First-principles data

β-Ga2O3 (No. 12), point defect Fe_Ga, octahedral Ga site, charge +1, 2 unpaired electrons, no free-carrier scattering, 1e20 defects/cm³, averaged over directions | r²SCAN + T-matrix and Boltzmann transport (remark: this method missed its lab check on dopants that give free carriers; the defect's scattering is probably a little low; leaves out scattering by the defect's spin or reorientation; the change in the bonds probably reaches beyond the atoms calculated) | κ_L at 200 K: 29.2 W/(m K) | κ_L at 400 K: 12.9 W/(m K) | κ_L at 600 K: 8.38 W/(m K)
bixbyite In2O3, point defect Si_i, charge +4, no free-carrier scattering, 1e20 defects/cm³ | PBEsol (partly with r²SCAN force constants) + T-matrix and Boltzmann transport (remark: the same calculation in r2SCAN missed its lab check on dopants that give free carriers; the defect's scattering is probably a little low) | κ_L at 200 K: 11.3 W/(m K) | κ_L at 400 K: 6.44 W/(m K) | κ_L at 600 K: 4.75 W/(m K)
ZnTe, V_Zn, charge -2, no free-carrier scattering, 1e20 defects/cm³ | r²SCAN + T-matrix and Boltzmann transport (remark: this method missed its lab check on dopants that give free carriers; the defect's scattering is probably a little low; a lower structure may have been missed; this charge state may not be the stable one) | κ_L at 200 K: 13.6 W/(m K) | κ_L at 400 K: 8.07 W/(m K) | κ_L at 600 K: 5.59 W/(m K)
GaN, point defect Re_Ga, charge +2, 2 unpaired electrons, no free-carrier scattering, 1e20 defects/cm³, averaged over directions | r²SCAN + T-matrix and Boltzmann transport (remark: this method missed its lab check on dopants that give free carriers; the defect's scattering is probably a little low; leaves out scattering by the defect's spin or reorientation) | κ_L at 200 K: 126 W/(m K) | κ_L at 400 K: 72.4 W/(m K) | κ_L at 600 K: 54.0 W/(m K)
3C-SiC (No. 216), point defect I_C, charge +1, no free-carrier scattering, 1e20 defects/cm³ | HSE06 (partly with r²SCAN force constants) + T-matrix and Boltzmann transport (remark: the same calculation in r2SCAN missed its lab check on dopants that give free carriers; the defect's scattering is probably a little low; may not be converged in the phonon mesh; from a small supercell, whose images affect the defect strongly) | κ_L at 200 K: 220 W/(m K) | κ_L at 400 K: 151 W/(m K) | κ_L at 600 K: 116 W/(m K)